Computed values

Crystal  System  Method  Remark  E_seg at the most stable segregation site, relative to a substitutional site in bulk CuAl₂ (negative if bound) [eV]
Ru substituting for Al at the (112)[1-10] symmetric tilt grain boundary in θ-CuAl2  one solute atom per 0.83 nm²  DFT (PBEsol)  not checked against measurements; a lower, rearranged form isn't counted  -1.12